First-principles data

At the DFT-HSE06 level, O8PSr3V [R3m] (at p = 5 GPa) shows a theoretical E_g (direct) of 5.808 eV.

At the HSE06+BSE level, yttrium niobate (YNbO4) [P2/c] ([100] axis strained by +2.4%, remaining dimensions unchanged) shows a binding energy of the first direct exciton of 1.118 eV, an energy of the lowest optically active exciton of 4.819 eV and a refractive index at 589 nm including excitonic effects of 2.232.